Computed values

We ran PET-OMat-S (machine-learned potential) on AlB3N3As (Cm) and found that its bulk modulus is 144 GPa.